Task: estimate the r2SCAN meta-GGA result for orthorhombic Ge5Si4C in Imm2.
Answer: volume 19.0 A^3/atom

Q: What does r2SCAN meta-GGA give for orthorhombic BaSrZr2O6 in Imm2 (under uniaxial strain of -1% in the [100] direction) (remark: doubtful)?
A: The harmonic average of the effective mass of holes over crystal directions is 2.357 mₑ.